First-principles data

PET-MAD-S 1.6 (machine-learned potential) run on InScAl6N8 (space group P3m1) finished: lowest zone-centre optic mode frequency (negative when imaginary) = 56.95 cm-1, mean κ_lat (T = 300 K) = 66.33 W/(m·K), lattice contribution to the thermal conductivity normal to the c axis at room temperature = 92.02 W/(m·K), c-axis component of the lattice thermal conductivity tensor at room temperature = 14.94 W/(m·K), average lattice thermal conductivity of the isotopically pure crystal at room temperature = 66.46 W/(m·K)
PBEsol run on TiV3O6 (space group R3) (remark: doubtful) finished: lowest zone-centre optic mode frequency (negative when imaginary) = 177.8 cm-1
PBEsol run on wurtz-kesterite CZSiS, (001) biaxial strain, ε = +1.5% finished: lowest zone-centre optic mode frequency (negative when imaginary) = 69.93 cm-1, average high-frequency dielectric constant = 7.799, direction-averaged n(0) = 2.793
HSE06 run on D022 TaNi3, (100) biaxial strain, ε = +1.2% finished: lowest zone-centre optic mode frequency (negative when imaginary) = 156.6 cm-1
r²SCAN run on BaAg2Sn2 (space group I4/mmm), +0.75% biaxial strain in the (100) plane finished: lowest zone-centre optic mode frequency (negative when imaginary) = 12.75 cm-1
HSE06 run on KTaAs2 (space group I-42d), (001) biaxial strain, ε = -0.8% finished: lowest zone-centre optic mode frequency (negative when imaginary) = 22.49 cm-1
PET-OMAD-S (machine-learned potential) run on Zr3Sc2Zn (space group P4/mmm) finished: lowest zone-centre optic mode frequency (negative when imaginary) = 73.05 cm-1
SevenNet-0+D3(BJ) (machine-learned potential) run on YScCu2O2Te2 (space group P4mm) finished: lowest zone-centre optic mode frequency (negative when imaginary) = 55.56 cm-1
rVV10 run on sulfuric anhydride (space group P2_1/c), [001], [010] shear strain component = +4.5% finished: lowest zone-centre optic mode frequency (negative when imaginary) = 44.97 cm-1
r²SCAN run on Tl2PdHgBr6 (space group C2/m) finished: lowest zone-centre optic mode frequency (negative when imaginary) = 21.22 cm-1, average high-frequency dielectric constant = 4.681, direction-averaged n(0) = 2.164
PBEsol run on Ba2Zn2AsSbF2 (space group P4mm), -0.5% uniaxial strain parallel to [100] (remark: doubtful: the smearing may have much effect on the result) finished: lowest zone-centre optic mode frequency (negative when imaginary) = 46.46 cm-1
LDA run on Rb2PoCl6 (space group I4/m) finished: lowest zone-centre optic mode frequency (negative when imaginary) = 41.18 cm-1